Computed values

Calculations on a 6-atom Ru cluster on bare TiC(100) (lowest flat-lying form) with r2SCAN+rVV10 yield a shortest Ru-Ru distance within the cluster of 2.38 Å, a shortest distance to a surface C atom of 1.90 Å, a net Bader charge on the cluster of -0.16 e, a net Hirshfeld spin moment on the cluster of 2.8 μB and an adhesion energy against the free cluster frozen in this shape (positive if bound) of 16.27 eV.